DFT results

Task: estimate the hybrid DFT (HSE06) result for the La-Ti pair (La(Hf)–Ti(Hf)) in ordered Hf0.5Zr0.5O2 in #7 (an ordered alloy, in its lowest form at each charge) (remark: the pair may not be bound; not checked against measurements).
Answer: relaxation volume in charge state -2 with the Fermi level at the valence band maximum 14.3 Å3 and relaxation volume in charge state -2 with the Fermi level at the conduction band minimum 10.8 Å3

Q: What does DFT (r2SCAN) give for the Si-vacancy pair (Si(B)–V(B)) in cubic AsB (in its lowest form at each charge) (remark: not checked against measurements)?
A: The relaxation volume in charge state -2 with the Fermi level at the valence band maximum is 11.4 Å3, the relaxation volume in charge state -2 with the Fermi level at the conduction band minimum is 13.7 Å3, the minimum dE_f/dε over defect orientations for biaxial tensile strain in the (001) plane, q = -2, EF at the VBM is -157 meV/%, the maximum dE_f/dε over defect orientations for biaxial tensile strain in the (001) plane, q = -2, EF at the VBM is -147 meV/%, the strain sensitivity of the defect formation energy under [110] uniaxial tensile stress, signed minimum over orientations (q = -2, Fermi level at VBM) is -85 meV/% and the maximum strain derivative of the defect formation energy over orientations, uniaxial tension along [110], charge state -2, Fermi level at the VBM is -62 meV/%.

Task: estimate the DFT (r2SCAN) result for the F-Ti pair (F(O)–Ti(Hf)) in HfO4Si in #141 (in its lowest form at each charge) (remark: not checked against measurements).
Answer: relaxation volume in charge state 0 -0.8 Å3

Q: What does DFT (r2SCAN) give for He bound to the Rh vacancy in AlRh in #221 (He next to 8 Al and 6 Rh) (remark: rough, from a coarse k-mesh)?
A: The Ω_rel is -1.1 Å3.

Q: What does DD-r2SCAN give for Hf on Al's site next to Hf on Al's site in θ-Al2O3 in C2/m (in its lowest form at each charge) (remark: not checked against measurements)?
A: The relaxation volume in charge state 0 is 20.9 Å3, the slope of the defect formation energy versus biaxial strain in the (001) plane (tensile positive) for charge state 0 is -462 meV/% and the dE_f/dε (uniaxial stress ∥ [100], tensile ε > 0, q = 0) is -55 meV/%.

Task: estimate the DFT-PBEsol result for an Ar interstitial in anatase O2Ti in #141 (in the lowest form on its migration path) (remark: a rival form or path lies close; not checked against measurements).
Answer: relaxation volume in charge state 0 9.8 Å3

Q: What does hybrid DFT (HSE06) give for the F-Zn pair (F(O)–Zn(Ga)) in monoclinic Ga2O3 (in its lowest form at each charge) (remark: not checked against measurements)?
A: The relaxation volume in charge state +1 with the Fermi level at the valence band maximum is 4.9 Å3 and the relaxation volume in charge state +1 with the Fermi level at the conduction band minimum is 12.3 Å3.

Q: What does hybrid DFT (HSE06) give for the Si-Si pair (Si(C)–Si(C)) in 4H-CSi in #186 (in its lowest form at each charge) (remark: not checked against measurements)?
A: The relaxation volume in charge state +1 with the Fermi level at the valence band maximum is 28.6 Å3, the relaxation volume in charge state +1 with the Fermi level at the conduction band minimum is 29.0 Å3, the dE_f/dε_∥ ((001) biaxial strain, tension positive, charge state +1, EF = E_VBM) is -678 meV/%, the strain sensitivity of the defect formation energy under [100] uniaxial tensile stress, signed minimum over orientations (q = +1, Fermi level at VBM) is -331 meV/% and the maximum strain derivative of the defect formation energy over orientations, uniaxial tension along [100], charge state +1, Fermi level at the VBM is -143 meV/%.

Q: What does HSEsol give for the Sc-vacancy pair (Sc(Mg)–V(Mg)) in rock salt MgO (in its lowest form at each charge) (remark: not checked against measurements)?
A: The relaxation volume in charge state +1 with the Fermi level at the valence band maximum is 4.9 Å3 and the relaxation volume in charge state +1 with the Fermi level at the conduction band minimum is 15.0 Å3.

Q: What does DFT (r2SCAN) give for I bound to the Ni vacancy in Al3Ni2 in #164 (I next to 4 Ni and 5 Al, one Al atom moved from its own site to a site of Ni) (remark: rough, from a coarse k-mesh)?
A: The Ω_rel is 20.1 Å3.

Task: estimate the DFT (r2SCAN) result for a La interstitial in bixbyite O3Y2 (in the lowest form on its migration path) (remark: not checked against measurements).
Answer: relaxation volume in charge state +3 with the Fermi level at the valence band maximum 18.0 Å3 and relaxation volume in charge state +3 with the Fermi level at the conduction band minimum 31.0 Å3

Task: estimate the DFT (r2SCAN) result for the N-N pair (N(O)–N(O)) in alpha-quartz GeO2 in #152 (in its lowest form at each charge) (remark: the pair may not be bound; not checked against measurements).
Answer: relaxation volume in charge state -2 with the Fermi level at the valence band maximum 4.0 Å3, relaxation volume in charge state -2 with the Fermi level at the conduction band minimum -9.3 Å3, dE_f/dε_∥ ((001) biaxial strain, tension positive, charge state -2, EF = E_VBM) -34 meV/% and strain coefficient of the formation energy for uniaxial stress along [100], tension positive, charge state q = -2, EF = VBM -12 meV/%

Task: estimate the hybrid DFT (HSE06) result for the Al-H pair (Al(Si)–H(i)) in sinoite (N2OSi2) (in its lowest form at each charge) (remark: not checked against measurements).
Answer: relaxation volume in charge state 0 4.5 Å3, slope of the defect formation energy versus biaxial strain in the (001) plane (tensile positive) for charge state 0 -69 meV/% and dE_f/dε (uniaxial stress ∥ [100], tensile ε > 0, q = 0) -33 meV/%

Q: What does HSEsol give for the Sn-Y pair (Sn(Hf)–Y(Hf)) in baddeleyite-type HfO2 (in its lowest form at each charge) (remark: not checked against measurements)?
A: The relaxation volume in charge state +1 with the Fermi level at the valence band maximum is 9.1 Å3 and the relaxation volume in charge state +1 with the Fermi level at the conduction band minimum is 10.9 Å3.

Task: estimate the DD-r2SCAN result for the Ga-S pair (Ga(As)–S(As)) in cubic AsGa (in its lowest form at each charge).
Answer: relaxation volume in charge state -1 with the Fermi level at the valence band maximum 2.1 Å3, relaxation volume in charge state -1 with the Fermi level at the conduction band minimum -16.1 Å3, minimum dE_f/dε over defect orientations for biaxial tensile strain in the (001) plane, q = -1, EF at the VBM -15 meV/%, maximum dE_f/dε over defect orientations for biaxial tensile strain in the (001) plane, q = -1, EF at the VBM -3 meV/%, strain sensitivity of the defect formation energy under [110] uniaxial tensile stress, signed minimum over orientations (q = -1, Fermi level at VBM) -11 meV/% and maximum strain derivative of the defect formation energy over orientations, uniaxial tension along [110], charge state -1, Fermi level at the VBM 0 meV/%

Task: estimate the DD-r2SCAN result for the S-Si pair (S(N)–Si(Al)) in wurtzite AlN in #186 (in its lowest form at each charge) (remark: not checked against measurements).
Answer: relaxation volume in charge state +1 with the Fermi level at the valence band maximum 10.8 Å3, relaxation volume in charge state +1 with the Fermi level at the conduction band minimum 17.9 Å3, dE_f/dε_∥ ((001) biaxial strain, tension positive, charge state +1, EF = E_VBM) -81 meV/%, strain sensitivity of the defect formation energy under [100] uniaxial tensile stress, signed minimum over orientations (q = +1, Fermi level at VBM) -36 meV/% and maximum strain derivative of the defect formation energy over orientations, uniaxial tension along [100], charge state +1, Fermi level at the VBM -14 meV/%

Task: estimate the DFT (r2SCAN) result for a Sn interstitial in zinc blende InP (in the lowest form on its migration path) (remark: a rival form or path lies close; this method missed its lab check).
Answer: relaxation volume in charge state 0 35.8 Å3

Task: estimate the DFT (r2SCAN) result for interstitial He in CaF2 in Fm-3m (in the lowest form on its migration path) (remark: not checked against measurements).
Answer: relaxation volume in charge state 0 2.4 Å3

Q: What does hybrid DFT (HSE06) give for Hf on Si's site next to N on O's site in alpha-quartz SiO2 in P3221 (in its lowest form at each charge) (remark: depends on the cell's size; energies and stresses disagree on it; not checked against measurements)?
A: The relaxation volume in charge state +2 with the Fermi level at the valence band maximum is -6.8 Å3 and the relaxation volume in charge state +2 with the Fermi level at the conduction band minimum is 26.8 Å3.

Q: What does DFT (r2SCAN) give for a Cl interstitial in NV in #187 (most stable site, Cl takes a site of N and pushes that atom out, Cl next to 6 V and 9 N, host N displaced off the lattice sites) (remark: rough, from a coarse k-mesh)?
A: The Ω_rel is 20.7 Å3.

Q: What does DFT (r2SCAN) give for Cd on Ga's site next to Ge on Ga's site in wurtzite GaN in P63mc (in its lowest form at each charge) (remark: not checked against measurements)?
A: The relaxation volume in charge state 0 is 7.3 Å3, the slope of the defect formation energy versus biaxial strain in the (001) plane (tensile positive) for charge state 0 is -144 meV/%, the dE_f/dε for uniaxial stress ∥ [100] (ε > 0 in tension, q = 0, min. over orientations) is -57 meV/% and the strain derivative of the defect formation energy for uniaxial stress along [100] (tensile strain positive), charge state 0, maximum over defect orientations is -43 meV/%.

Task: estimate the DD-r2SCAN result for the N-Sb pair (N(Si)–Sb(Si)) in c-Si (in its lowest form at each charge).
Answer: relaxation volume in charge state 0 -11.1 Å3, slope of the defect formation energy versus biaxial strain in the (001) plane (tensile positive) for charge state 0 87 meV/%, dE_f/dε for uniaxial stress ∥ [110] (ε > 0 in tension, q = 0, min. over orientations) -37 meV/% and strain derivative of the defect formation energy for uniaxial stress along [110] (tensile strain positive), charge state 0, maximum over defect orientations 118 meV/%

Task: estimate the DFT (r2SCAN) result for the F-La pair (F(O)–La(Zr)) in monoclinic O2Zr in #14 (in its lowest form at each charge) (remark: not checked against measurements).
Answer: relaxation volume in charge state 0 13.9 Å3, slope of the defect formation energy versus biaxial strain in the (001) plane (tensile positive) for charge state 0 -245 meV/% and dE_f/dε (uniaxial stress ∥ [100], tensile ε > 0, q = 0) -82 meV/%

Q: What does DD-r2SCAN give for Cr on Ga's site in CuAu-I ordered InGaAs2 in P-4m2 (an ordered alloy, in its lowest form at each charge) (remark: not checked against measurements)?
A: The relaxation volume in charge state 0 is 0.3 Å3, the slope of the defect formation energy versus biaxial strain in the (001) plane (tensile positive) for charge state 0 is -48 meV/%, the formation energy change per unit tensile strain under uniaxial stress along [100] (tetragonal axes), lowest value over orientations, q = 0 is -56 meV/% and the max. dE_f/dε over orientations (uniaxial stress ∥ [100], tetragonal cell, tensile ε > 0, q = 0) is 9 meV/%.

Task: estimate the hybrid DFT (HSE06) result for the Be-Mg pair (Be(C)–Mg(C)) in C in #227 (in its lowest form at each charge).
Answer: relaxation volume in charge state -2 with the Fermi level at the valence band maximum 11.2 Å3, relaxation volume in charge state -2 with the Fermi level at the conduction band minimum 9.5 Å3, dE_f/dε_∥ ((001) biaxial strain, tension positive, charge state -2, EF = E_VBM) -581 meV/%, strain sensitivity of the defect formation energy under [110] uniaxial tensile stress, signed minimum over orientations (q = -2, Fermi level at VBM) -367 meV/% and maximum strain derivative of the defect formation energy over orientations, uniaxial tension along [110], charge state -2, Fermi level at the VBM -208 meV/%

Q: What does DFT (r2SCAN) give for Cr on the Al site in rhombohedral perovskite AlLaO3 (in its lowest form at each charge) (remark: rough, as the host's stress is far from linear; not checked against measurements)?
A: The relaxation volume in charge state 0 is 4.4 Å3.

Q: What does DFT-PBEsol give for interstitial Ga in wurtzite BeO in P63mc (in the lowest form on its migration path) (remark: not checked against measurements)?
A: The relaxation volume in charge state +3 with the Fermi level at the valence band maximum is 17.1 Å3 and the relaxation volume in charge state +3 with the Fermi level at the conduction band minimum is 40.2 Å3.

Q: What does DFT (r2SCAN) give for Cl bound to the N vacancy in AlNTi2 in #194 (Cl next to 6 Ti) (remark: rough, from a coarse k-mesh)?
A: The Ω_rel is 10.1 Å3.

Q: What does hybrid DFT (HSE06) give for Co on the Sn site in rutile O2Sn (in its lowest form at each charge) (remark: not checked against measurements)?
A: The relaxation volume in charge state 0 is -10.5 Å3.

Task: estimate the DFT-PBEsol result for the Re-vacancy pair (Re(Ta)–V(Ta)) in θ-NTa (in the lowest form on its migration path) (remark: a rival form or path lies close; not checked against measurements).
Answer: Ω_rel -6.2 Å3

Task: estimate the DFT (r2SCAN) result for Nb on Ga's site in zinc-blende GaP in F-43m (in its lowest form at each charge) (remark: not checked against measurements).
Answer: relaxation volume in charge state +1 with the Fermi level at the valence band maximum 9.0 Å3, relaxation volume in charge state +1 with the Fermi level at the conduction band minimum 5.9 Å3, minimum dE_f/dε over defect orientations for biaxial tensile strain in the (001) plane, q = +1, EF at the VBM -68 meV/%, maximum dE_f/dε over defect orientations for biaxial tensile strain in the (001) plane, q = +1, EF at the VBM -34 meV/%, strain sensitivity of the defect formation energy under [110] uniaxial tensile stress, signed minimum over orientations (q = +1, Fermi level at VBM) -33 meV/% and maximum strain derivative of the defect formation energy over orientations, uniaxial tension along [110], charge state +1, Fermi level at the VBM -17 meV/%

Task: estimate the DFT (r2SCAN) result for S interstitial migration in Al3Ti in #139 (at the highest saddle for diffusion in three dimensions, S next to 4 Al and 1 Ti, host Al displaced off the lattice sites) (remark: rough, from a coarse k-mesh).
Answer: Ω_rel 21.2 Å3